Computed values

According to DFT-PBE, orthorhombic zirconium titanate (ZrTiO4) (space group Pmn2_1, orthorhombic) has an a-axis length of 3.141 Å, a b-axis lattice constant of 9.541 Å, a unit-cell parameter c of 4.756 Å, a ρ_calc of 4.732 g/cm^3, an average nearest-neighbor distance of 2.002 Å and an average distance from Zr to its 6 nearest neighbors of 2.101 Å. Measurements on ZrTiO4 (orthorhombic, Pbcn) find a density of 5.15 g/cm³ (theoretical density from unit cell).